harmonic transition-state theory on optB88-vdW//rev-vdW-DF2 predicts that the surface reaction MoHOCl3_ads → MoOCl3_ads + H_ads on single-crystal Mo(110) (remark: the same calculation in rev-vdW-DF2 missed its lab check on barriers; only an estimate, as no saddle converged) has a log10 of the forward rate constant in s⁻¹ (200 °C) of 9.4, a log10 of the forward rate constant in s⁻¹ (300 °C) of 10.1, a log10 of the forward rate constant in s⁻¹ (400 °C) of 10.6 and a log10 of the backward rate constant in s⁻¹ (300 °C, per site at unit coverages) of 5.6.
transition-state theory on r2SCAN+rVV10 (no better than guessing on published processes) gives the initial uptake of (2,4-dimethylpentadienyl)(ethylcyclopentadienyl)ruthenium after the inhibitor butanal (100 Pa; a layer with a one-molecule gap in each cell wherever it stays) on pristine TiN(100) against an amorphous SiO2 surface carrying 4.1 OH groups per nm² (at 10 Pa precursor) (remark: this method missed its lab check on sticking probabilities; first steps on ideal surfaces, not a film's selectivity; one patch of a glass that a learned potential made; the slab has a lower form; this approach missed its lab check on selectivity; uptake on SiO2 is rough; uptake on TiN(100) may be too low) a log10 of the uptake rate on TiN(100) over that on SiO2 (250 °C) of -38.2 and a log10 of the uptake rate on TiN(100) over that on SiO2 (350 °C) of -33.1.
RPBE//rev-vdW-DF2 gives the reaction Al(C2H5)Cl* → Al(C2H5)* + Cl* on Al/Ni-terminated NiAl(110) (remark: this method puts whole depositions too far uphill) a reaction energy (each species adsorbed separately) of 0.46 eV.
PBEsol on HSE06 geometries gives a complex of oxygen at the carbon position and oxygen at the carbon position in 4H-silicon carbide (4H polytype, charge -1, spin 1/2, on the hexagonal site of C and the hexagonal site of C, about C1 symmetry, nucleus: Si with 3 C at 1.94 to 1.98 Å and 1 Si at 2.35 Å, 2.9 Å from the atom with the most spin) (remark: the isotropic part lacks core polarization) an isotropic ²⁹Si hyperfine coupling a of -23.2 MHz and an axial ²⁹Si hyperfine coupling b (A∥ = a + 2b) of -6.18 MHz.
PBEsol ΔSCF on r2SCAN+rVV10 geometries predicts that a C atom (in C2H6N; bonded to 3 H and N; one of 2 alike) of the adsorbed product of the step SiMe3* → SiMe2* + Me* (earlier: SiMe3(NMe2) dissociates at its bond to NMe2) on bare Ru(0001) (coverage 0.99 per nm²) (remark: its lab check passed, but had no case like this; the product may have lower forms) has a core-level C 1s binding energy (from the Fermi level, calibrated to one measured line) of 285.20 eV.
ωB97M-V//ωB97X-D3(BJ) gives gaseous GeH(vinyl) (name: hydrido(vinyl)germanium) a Ge 4p share of the orbital emptied by vertical ionization of 52 %, a Ge 4s share of the orbital emptied by vertical ionization of 21 %, a H 1s share of the orbital emptied by vertical ionization of 13 %, a C 2p share of the orbital emptied by vertical ionization of 10 % and a root-mean-square radius of the orbital emptied by vertical ionization of 1.7 Å.
HSE06 (partly with r2SCAN force constants) + T-matrix and Boltzmann transport gives Ta on Al's site in wurtzite AlN (P63mc) (neutral, 2 unpaired electrons, 1e20 defects/cm³, averaged over directions) (remark: the same calculation in r2SCAN missed its lab check; leaves out scattering by the defect's spin or reorientation) a lattice thermal conductivity at 300 K (free paths limited by boundaries to 20 nm) of 27.8 W/(m K), a lattice thermal conductivity at 300 K (free paths limited by boundaries to 100 nm) of 53.7 W/(m K) and a lattice thermal conductivity at 300 K (free paths limited by boundaries to 1000 nm) of 75.4 W/(m K).
r2SCAN+rVV10//rev-vdW-DF2 predicts that O2 on EtCp-precovered Ir(111) (1.2 EtCp/nm²) (A = 1.61 nm²) (remark: the same calculation in rev-vdW-DF2 missed its lab check on clean surfaces; the clean surface's cell may differ in width) has a change in adsorption energy from the clean surface (positive if weaker) of -0.16 eV.
r2SCAN+rVV10 predicts that a free-standing (100) film of 6 cation layers cut from cubic (fluorite, Fm-3m) CeO2 (with 3 H2O taken up on each face per 29 Å² cell) (remark: the same calculation in HSE06 missed its lab check; some molecules are loosely bound and turn easily; sensitive to the arrangement of H; the k-mesh can miss a band edge) has an ionisation energy (from the bulk band edge, face with the higher vacuum level) of 7.01 eV and an ionisation energy (from the bulk band edge, face with the lower vacuum level) of 6.73 eV.
scalar-relativistic PBE0 gives the silicon–vanadium neutral-atom pair in isolation (CM-frame energies, classical scattering off the repulsive wall of the lowest electronic state found) (remark: not checked against measurements) a momentum-transfer cross section (at 100 eV) of 3.08 Å², a momentum-transfer cross section (at 300 eV) of 1.82 Å², a momentum-transfer cross section (at 1000 eV) of 0.816 Å² and a momentum-transfer cross section (at 3000 eV) of 0.365 Å².
r2SCAN with semicore states gives an O atom (bonded to 1 In and 2 Ga at 1.81 to 2.22 Å) in reduced-density amorphous InGaZnO4 (ρ = 4.75 g cm⁻³) (quenched structure 2, no defects) (remark: such values missed their lab check; a learned potential made the glass) a quadrupole coupling C_Q of ¹⁷O of 5.44 MHz.
optB88-vdW//rev-vdW-DF2 gives CH3CH on Si-terminated MnP-type RhSi(011), axes b < a < c (remark: the same calculation in rev-vdW-DF2 missed its lab check) a formation energy (against CH4(g) and H2(g)) of 1.43 eV.